Computed values

At the optB86b-vdW level, ScAsTe (space group P4/nmm) shows a density of states within about 0.4 eV of the Fermi energy of 0.322 states/eV per atom.

At the WC level, Ba4Bi2S (space group C2/m) shows an electron band mass of 0.11 m0.

According to HSE06, the (0 0 1) facet of Ir2Si (space group Pnma) (film thickness 15.3 Å) has a calculated electronic band gap of 0.0 eV.

According to rVV10, an isolated sheet of MgZnBi (space group C2/m) (1-layer) has a mean distance to the closest neighbouring atom of 2.778 angstrom, a thickness d from the bottommost to the topmost atom of 4.586 angstrom and a lattice constant a of 4.883 angstrom.